Simulation summary

Q: What does r2SCAN with a full core hole give for an O atom (neighbours Ga at 1.87 Å (which has 4 O), Ga at 1.88 Å (4 O), In at 2.20 Å (6 O)) in InGaZnO4 (amorphous, quench rate = 270 K/ps) (defect-free, quenched sample 2, 1 eV broadening, energy scale calibrated to ZnO's measured peak) (remark: not checked against measurements; a learned potential made the glass)?
A: The O K-edge XAS peak cross-section (1st of 2 peaks) is 1.13 Mb and the σ_peak (O K-edge, 2nd of 2 peaks) is 0.98 Mb.

Task: estimate the LAK with a full core hole on r2SCAN geometries result for an O atom (of a hydroxyl; neighbours In at 2.15 Å (which has 6 O), In at 2.24 Å (5 O), In at 2.36 Å (6 O); H at 1.065 Å; 1.06 Å from the defect) at interstitial H (charge +1; as a hydroxyl; nearest metals In at 2.6 Å, In at 2.6 Å, In at 2.7 Å, In at 2.8 Å and In at 2.8 Å) in indium zinc oxide (amorphous, 1 In per 1 Zn) (1 eV broadening, energy scale calibrated to ZnO's measured peak) (remark: not checked against measurements; a learned potential made the glass; includes a lasting rearrangement of the glass).
Answer: O K-edge XAS peak cross-section (1st of 2 peaks) 0.80 Mb and σ_peak (O K-edge, 2nd of 2 peaks) 1.30 Mb

Q: What does r2SCAN with half a core hole give for an O atom (neighbours Zn at 1.89 Å (which has 4 O), Zn at 2.00 Å (4 O), In at 2.06 Å (6 O), Zn at 2.22 Å (5 O)) in amorphous oxide with a metal composition of In:Ga:Zn = 2:1:2 (defect-free, quenched sample 4, rearranged to a lower form, 1 eV broadening, energy scale calibrated to ZnO's measured peak) (remark: not checked against measurements; a learned potential made the glass)?
A: The O K-edge XAS peak cross-section (1st of 2 peaks) is 1.00 Mb and the σ_peak (O K-edge, 2nd of 2 peaks) is 0.77 Mb.

Q: What does r2SCAN with a full core hole give for an O atom (neighbours Zn at 1.96 Å (which has 4 O), Ga at 1.98 Å (6 O), In at 2.19 Å (5 O), Zn at 2.28 Å (5 O)) in amorphous In-Ga-Zn oxide (In:Ga:Zn = 1:3:2) (defect-free, quenched sample 1, 1 eV broadening, energy scale calibrated to ZnO's measured peak) (remark: not checked against measurements; a learned potential made the glass)?
A: The O K-edge XAS peak cross-section (1st of 3 peaks) is 1.22 Mb, the σ_peak (O K-edge, 2nd of 3 peaks) is 0.75 Mb and the O K-edge XAS peak height (absolute cross section, 3rd of 3 peaks) is 0.71 Mb.

Task: estimate the r2SCAN with half a core hole result for an O atom (neighbours Zn at 1.92 Å (which has 4 O), Zn at 2.08 Å (4 O), In at 2.14 Å (5 O), In at 2.15 Å (5 O); 3.33 Å from the defect) at an O vacancy (charge +2; the missing O was bonded to 3 In and 1 Zn; nearest metals Zn at 2.1 Å, In at 2.2 Å, In at 2.8 Å, In at 2.9 Å and Ga at 3.1 Å) in amorphous In-Ga-Zn oxide (In:Ga:Zn = 2:1:1) (1 eV broadening, energy scale calibrated to ZnO's measured peak) (remark: not checked against measurements; a learned potential made the glass; includes a lasting rearrangement of the glass).
Answer: O K-edge XAS peak cross-section (1st of 4 peaks) 0.91 Mb, σ_peak (O K-edge, 2nd of 4 peaks) 0.84 Mb, O K-edge XAS peak height (absolute cross section, 3rd of 4 peaks) 0.89 Mb and O K-edge XAS peak cross-section (peak 4 of 4) 0.51 Mb

Q: What does r2SCAN with a full core hole give for an O atom (neighbours Ga at 1.87 Å (which has 5 O), In at 2.10 Å (6 O), In at 2.10 Å (5 O); 2.39 Å from the defect) at an O vacancy (charge +2; the missing O was bonded to 3 In and 1 Zn; nearest metals In at 2.4 Å, In at 2.4 Å, In at 2.5 Å, Zn at 2.5 Å and Zn at 3.2 Å) in amorphous oxide with a metal composition of In:Ga:Zn = 4:1:1 (1 eV broadening, energy scale calibrated to ZnO's measured peak) (remark: not checked against measurements; a learned potential made the glass)?
A: The O K-edge XAS peak cross-section (1st of 4 peaks) is 1.26 Mb, the σ_peak (O K-edge, 2nd of 4 peaks) is 0.79 Mb, the O K-edge XAS peak height (absolute cross section, 3rd of 4 peaks) is 0.62 Mb and the O K-edge XAS peak cross-section (peak 4 of 4) is 0.47 Mb.

Task: estimate the r2SCAN with half a core hole result for an O atom (neighbours Zn at 1.87 Å (which has 4 O), Zn at 1.99 Å (4 O), In at 2.03 Å (4 O)) in amorphous oxide with a metal composition of In:Ga:Zn = 4:2:3 (defect-free, quenched sample 3, 1 eV broadening, energy scale calibrated to ZnO's measured peak) (remark: not checked against measurements; a learned potential made the glass).
Answer: O K-edge XAS peak cross-section (1st of 3 peaks) 0.93 Mb, σ_peak (O K-edge, 2nd of 3 peaks) 0.91 Mb and O K-edge XAS peak height (absolute cross section, 3rd of 3 peaks) 0.48 Mb

Q: What does LAK with a full core hole on r2SCAN geometries give for an O atom (neighbours In at 2.07 Å (which has 5 O), In at 2.18 Å (6 O), In at 2.25 Å (6 O)) in amorphous oxide with a metal composition of In:Ga:Zn = 3:1:1 (defect-free, quenched sample 4, 1 eV broadening, energy scale calibrated to ZnO's measured peak) (remark: not checked against measurements; a learned potential made the glass)?
A: The O K-edge XAS peak cross-section (1st of 2 peaks) is 0.79 Mb and the σ_peak (O K-edge, 2nd of 2 peaks) is 0.98 Mb.

Task: estimate the r2SCAN with half a core hole result for an O atom (neighbours In at 2.07 Å (which has 5 O), In at 2.11 Å (5 O), In at 2.14 Å (6 O)) in amorphous In2O3 (defect-free, quenched sample 3, 1 eV broadening, energy scale calibrated to ZnO's measured peak) (remark: not checked against measurements; a learned potential made the glass).
Answer: O K-edge XAS peak cross-section (1st of 3 peaks) 0.89 Mb, σ_peak (O K-edge, 2nd of 3 peaks) 0.83 Mb and O K-edge XAS peak height (absolute cross section, 3rd of 3 peaks) 0.87 Mb

Task: estimate the LAK with a full core hole on r2SCAN geometries result for an O atom (neighbours Ga at 1.82 Å (which has 4 O), In at 2.03 Å (6 O), In at 2.16 Å (6 O)) in indium gallium oxide (amorphous, 1 In per 1 Ga) (defect-free, quenched sample 4, 1 eV broadening, energy scale calibrated to ZnO's measured peak) (remark: not checked against measurements; a learned potential made the glass).
Answer: O K-edge XAS peak cross-section (1st of 4 peaks) 0.89 Mb, σ_peak (O K-edge, 2nd of 4 peaks) 0.80 Mb, O K-edge XAS peak height (absolute cross section, 3rd of 4 peaks) 0.65 Mb and O K-edge XAS peak cross-section (peak 4 of 4) 0.31 Mb

Task: estimate the LAK with a full core hole on r2SCAN geometries result for an O atom (of a hydroxyl; neighbours Ga at 1.96 Å (which has 5 O), In at 2.37 Å (5 O), In at 2.40 Å (6 O); H at 0.976 Å; 0.98 Å from the defect) at interstitial H (charge +1; as a hydroxyl; nearest metals Ga at 2.4 Å, In at 2.6 Å, In at 2.7 Å, In at 3.0 Å and Ga at 3.3 Å) in amorphous In-Ga-Zn oxide (In:Ga:Zn = 2:2:1) (1 eV broadening, energy scale calibrated to ZnO's measured peak) (remark: not checked against measurements; a learned potential made the glass; includes a lasting rearrangement of the glass).
Answer: O K-edge XAS peak cross-section (1st of 3 peaks) 2.01 Mb, σ_peak (O K-edge, 2nd of 3 peaks) 0.67 Mb and O K-edge XAS peak height (absolute cross section, 3rd of 3 peaks) 0.49 Mb

Q: What does LAK with a full core hole on r2SCAN geometries give for an O atom (of a hydroxyl; neighbours Zn at 2.12 Å (which has 4 O), In at 2.19 Å (5 O), In at 2.20 Å (6 O); H at 0.982 Å; 0.98 Å from the defect) at interstitial H (charge +1; as a hydroxyl; nearest metals In at 2.5 Å, In at 2.6 Å, Zn at 2.8 Å, In at 3.1 Å and Ga at 3.3 Å) in amorphous oxide with a metal composition of In:Ga:Zn = 10:1:1 (1 eV broadening, energy scale calibrated to ZnO's measured peak) (remark: not checked against measurements; a learned potential made the glass)?
A: The O K-edge XAS peak cross-section (1st of 3 peaks) is 1.35 Mb, the σ_peak (O K-edge, 2nd of 3 peaks) is 1.15 Mb and the O K-edge XAS peak height (absolute cross section, 3rd of 3 peaks) is 0.74 Mb.

Task: estimate the LAK with a full core hole on r2SCAN geometries result for an O atom (neighbours Ga at 1.89 Å (which has 4 O), Ga at 1.91 Å (5 O), Zn at 2.14 Å (4 O), In at 2.29 Å (6 O)) in amorphous In-Ga-Zn oxide (In:Ga:Zn = 1:2:1) (defect-free, quenched sample 3, 1 eV broadening, energy scale calibrated to ZnO's measured peak) (remark: not checked against measurements; a learned potential made the glass).
Answer: O K-edge XAS peak cross-section (1st of 4 peaks) 1.36 Mb, σ_peak (O K-edge, 2nd of 4 peaks) 0.73 Mb, O K-edge XAS peak height (absolute cross section, 3rd of 4 peaks) 0.60 Mb and O K-edge XAS peak cross-section (peak 4 of 4) 0.38 Mb

Q: What does r2SCAN with half a core hole give for an O atom (neighbours Zn at 1.92 Å (which has 4 O), Zn at 2.08 Å (4 O), In at 2.17 Å (6 O), In at 2.24 Å (5 O); 1.94 Å from the defect) at an O vacancy (charge +2; the missing O was bonded to 2 In and 1 Zn; nearest metals Zn at 2.0 Å, In at 2.3 Å, In at 2.6 Å, Ga at 3.2 Å and Zn at 3.3 Å) in amorphous oxide with a metal composition of In:Ga:Zn = 3:1:2 (1 eV broadening, energy scale calibrated to ZnO's measured peak) (remark: not checked against measurements; a learned potential made the glass)?
A: The O K-edge XAS peak cross-section (1st of 3 peaks) is 1.21 Mb, the σ_peak (O K-edge, 2nd of 3 peaks) is 0.83 Mb and the O K-edge XAS peak height (absolute cross section, 3rd of 3 peaks) is 0.46 Mb.

Q: What does r2SCAN with half a core hole give for an O atom (neighbours Zn at 1.99 Å (which has 3 O), Zn at 2.02 Å (4 O), In at 2.13 Å (6 O), In at 2.30 Å (6 O)) in amorphous In-Zn oxide (In:Zn = 1:3) (defect-free, quenched sample 4, 1 eV broadening, energy scale calibrated to ZnO's measured peak) (remark: not checked against measurements; a learned potential made the glass)?
A: The O K-edge XAS peak cross-section (1st of 2 peaks) is 1.26 Mb and the σ_peak (O K-edge, 2nd of 2 peaks) is 0.99 Mb.

Q: What does LAK with a full core hole on r2SCAN geometries give for an O atom (neighbours Zn at 1.93 Å (which has 5 O), In at 2.16 Å (6 O), In at 2.22 Å (6 O), In at 2.41 Å (6 O)) in amorphous oxide with a metal composition of In:Ga:Zn = 5:1:6 (defect-free, quenched sample 4, 1 eV broadening, energy scale calibrated to ZnO's measured peak) (remark: not checked against measurements; a learned potential made the glass)?
A: The O K-edge XAS peak cross-section (1st of 2 peaks) is 1.12 Mb and the σ_peak (O K-edge, 2nd of 2 peaks) is 0.84 Mb.